DFT results

wolframite-type ScNbO4 (space group P2/c), Cr_Sc
functional: r²SCAN with HSE06 band edges
FWHM at 300 K of the luminescence from electron capture by a centre of charge +1: 0.68 eV

potassium silver oxide KAgO (space group I4/mmm), Ni_Ag
functional: r²SCAN with HSE06 band edges
FWHM at 300 K of the luminescence from electron capture by a centre of charge +1: 0.39 eV

MgZnTeSe (space group R3m), V_Mg
functional: r²SCAN+rVV10 with HSE06 band edges
remark: further charges may be stable
FWHM at 300 K of the luminescence from electron capture by a centre of charge -1: 0.37 eV

Sr6CaZr(BO3)6 (space group R-3), O vacancy, site 18f at 0.01 0.26 0.19
functional: r²SCAN with HSE06 band edges
FWHM at 300 K of the luminescence from hole capture by a centre of charge 0: 0.87 eV